Calculated properties

cubic rocksalt (B1) GaN with calcium and germanium substituting 4.17% and 4.17% of the cations, respectively, fully relaxed, single Ga44Ca2Ge2N48 SQS by HSE06 on r2SCAN+rVV10 geometries (remark: this method missed its lab check) → calculated band gap (counting any defect levels) 1.66 eV
wurtzite AlN with Mg on 16.7% of the cation sites and Zr on 16.7% of the cation sites, (0001) film at 0% biaxial strain, one quasi-random Al32Mg8Zr8N48 cell, lowest unconstrained path found for polarization reversal in 48 formula units by HSE06 on r2SCAN+rVV10 geometries → calculated band gap (at the transition state) 2.95 eV
Mg and Si co-doped wurtzite GaN (16.7% and 16.7% of cation sites, respectively), film orientation (0001), biaxial strain +2%, one Ga32Mg8Si8N48 SQS, switching path: uniform, via layered hexagonal by HSE06 on r2SCAN+rVV10 geometries → calculated band gap (at the transition state) 2.87 eV
Hf0.5Zr0.5O2:(Zn,W) in the polar Pca2₁ phase, on 3.12% and 3.12% of cation sites respectively, fully relaxed, single Hf15Zr15ZnWO64 SQS by r2SCAN meta-GGA (remark: not checked against measurements) → calculated band gap (counting any defect levels) 2.87 eV
monolayer TaOFCl in the NbOI2 structure, F on the upper side and Cl on the lower side, structural relaxation initialized in a polar state by HSE06 on r2SCAN+rVV10 geometries (remark: not checked against measurements; it has no polar well) → calculated band gap 1.62 eV
antipolar o-Hf0.5Zr0.5O2 (Pbca) with 6.25% of cation sites occupied by Y and 6.25% by Ta, +2% biaxial strain relative to the polar phase's (001) plane, lowest-energy orientation for this phase, one Hf14Zr14Y2Ta2O64 SQS cell by r2SCAN+rVV10 (remark: not checked against measurements) → calculated band gap (counting any defect levels) 4.09 eV
beryllium-doped ZrO2 in the polar Pca2_1 phase, Be on 3.12% of cation sites with compensating V_O on 1.56% of O sites, (001) film, in-plane biaxial strain +2%, a single quasi-random Zr31BeO63 configuration by HSE06 on r2SCAN+rVV10 geometries (remark: not checked against measurements) → calculated band gap (counting any defect levels) 5.17 eV
tetragonal (P42/nmc) phase of ZrO2 with cation-site Sc on 6.25% of cation sites and anion-site H on 3.12% of anion sites, fully relaxed, single Zr30Sc2O62H2 SQS by r2SCAN meta-GGA (remark: not checked against measurements) → calculated band gap (counting any defect levels) 4.38 eV
bilayer of boron phosphide on WSSe (S-W-Se from the bottom) in AbA Ca stacking, site letters run upward, cations lowercase and anions uppercase, layers constrained to equal in-plane lattice constants by DFT-LDA (remark: not checked against measurements) → calculated band gap 0.61 eV
a bilayer of MoSiGeN4 (N-Ge-N-Mo-N-Si-N from the bottom) on MoSi2N4 in AbBcBbA BcCaCcB stacking, sites lettered from the bottom, anions in capitals, strained to a common lattice by HSE06 on r2SCAN+rVV10 geometries (remark: not checked against measurements) → calculated band gap 1.43 eV
monoclinic (P21/c) HfO2 with Y on 12.5% of the cation sites and Mo on 6.25% of the cation sites, stress-free, one quasi-random Hf26Y4Mo2O64 cell by r2SCAN meta-GGA (remark: not checked against measurements) → calculated band gap (counting any defect levels) 1.95 eV
HfO2:(Sr,W) in the polar Pca2₁ phase, on 6.25% and 6.25% of cation sites respectively, fully relaxed, single Hf28Sr2W2O64 SQS by HSE06 on r2SCAN+rVV10 geometries (remark: not checked against measurements) → calculated band gap (counting any defect levels) 3.94 eV
gadolinium-doped HfO2 in the polar Pca2_1 phase, Gd on 6.25% of cation sites with compensating V_O on 1.56% of O sites, (111) epitaxial film, biaxial strain of +2%, alloy modelled by one Hf30Gd2O63 SQS, spatially uniform switching by oxygen transit through the metal planes, via Pbcm by HSE06 on r2SCAN+rVV10 geometries (remark: 4f levels left out) → calculated band gap (at the transition state) 4.96 eV
Al-doped rocksalt ZnO with Al on 4.17% of cation sites and charge-compensating cation vacancies on 2.08%, fully relaxed, single Zn45Al2O48 SQS by DFT-LDA (remark: the same calculation in HSE06 missed its lab check) → calculated band gap (counting any defect levels) 1.18 eV
erbium-doped HfO2 in the polar Pca2_1 phase, Er on 6.25% of cation sites with compensating V_O on 1.56% of O sites, (001) film with εxx = εyy = -2% in the film plane, one Hf30Er2O63 SQS supercell, all polar units switched together via the tetragonal phase by HSE06 on r2SCAN+rVV10 geometries (remark: 4f levels left out) → calculated band gap (at the transition state) 5.45 eV
180°-rotated stack of CdI2-type monolayer ZnBr2 on monolayer SnS2 with AbC AcB registry, site letters run upward, cations lowercase and anions uppercase, layers constrained to equal in-plane lattice constants by rev-vdW-DF2 (remark: not checked against measurements) → calculated band gap 1.51 eV